DFT results

Compound, Symmetry, Method, Result
ScSbO4, Cmmm, QSGW, calculated band gap 4.83 eV
cubic WNi3, Pm-3m, DFT-HSE06, volume per atom 11.7 Å^3/atom